Simulation summary

Pb2Se3S (space group R-3m) | PBEsol | D(E) averaged from about 0.4 eV below to about 0.4 eV above EF: 0.624 states/eV per atom | highest Γ-point phonon frequency of the simulation cell: 234.4 1/cm | mixing enthalpy with respect to Fd-3m PbS2 and Fd-3m PbSe2: 2.873 meV/atom
InMnSn (space group P4/nmm) | r2SCAN | D(E) averaged from about 0.4 eV below to about 0.4 eV above EF: 0.405 states/eV per atom | near-EF spin polarization: -28.45 % | largest on-site spin moment: 3.959 Bohr magnetons
Ti6CN5 (space group R32) | HSE06 | D(E) averaged from about 0.4 eV below to about 0.4 eV above EF: 0.302 states/eV per atom | near-EF spin polarization: 77.29 % | largest on-site spin moment: 0.585 Bohr magnetons
Ca3YLu2Ir6 (space group #65) | PBEsol | D(E) averaged from about 0.4 eV below to about 0.4 eV above EF: 0.409 states/eV per atom | arithmetic mean of the Voigt and Reuss shear moduli: 50.79 GPa | Young's modulus (Voigt–Reuss–Hill average): 132.9 GPa | Voigt-Reuss-Hill Poisson ratio ν_VRH: 0.308 | longitudinal sound velocity vl (polycrystalline): 3.810 km s⁻¹ | vt (polycrystal): 2.005 km s⁻¹
CdTe5 (space group #10) | AM05 | D(E) averaged from about 0.4 eV below to about 0.4 eV above EF: 0.450 states/eV per atom
VW2N3 (space group P-62c) | HSE06 | D(E) averaged from about 0.4 eV below to about 0.4 eV above EF: 0.406 states/eV per atom
rhenium trioxide (ReO3) (space group #123) | rev-vdW-DF2 | D(E) averaged from about 0.4 eV below to about 0.4 eV above EF: 0.218 states/eV per atom | energy difference ΔE with respect to the Pm-3m phase: -3.29 meV/atom
Lu3ScB8 (space group P6/mmm), -1% biaxial strain in the (11-20) plane | vdW-DF-cx | D(E) averaged from about 0.4 eV below to about 0.4 eV above EF: 0.288 states/eV per atom
ZrW2AlC2 (space group #194), in the unit cell of ZrTa2AlC2 | PBEsol | D(E) averaged from about 0.4 eV below to about 0.4 eV above EF: 0.502 states/eV per atom
Ti4Zn (space group I4/mmm) | r2SCAN | D(E) averaged from about 0.4 eV below to about 0.4 eV above EF: 1.149 states/eV per atom
ordered Zr2Si0.5Ge0.5 (space group #74) | HSE06 | D(E) averaged from about 0.4 eV below to about 0.4 eV above EF: 0.580 states/eV per atom
Ge2Sc (space group #69) | r²SCAN+SOC | D(E) averaged from about 0.4 eV below to about 0.4 eV above EF: 0.573 states/eV per atom
Ag4AuSn (space group #5) | rev-vdW-DF2 | D(E) averaged from about 0.4 eV below to about 0.4 eV above EF: 0.270 states/eV per atom
Pb3Hg5S6Se2 (space group #156) | PBEsol+D3(BJ) | D(E) averaged from about 0.4 eV below to about 0.4 eV above EF: 0.154 states/eV per atom
ZrMo2N3 (space group #129) | r²SCAN+SOC | D(E) averaged from about 0.4 eV below to about 0.4 eV above EF: 0.516 states/eV per atom
ordered Cd1.5Zn0.5CuO3 (space group #5) | PBEsol+SOC | D(E) averaged from about 0.4 eV below to about 0.4 eV above EF: 0.507 states/eV per atom | largest on-site spin moment: 0.489 Bohr magnetons | largest orbital moment magnitude on any atom: 0.071 Bohr magnetons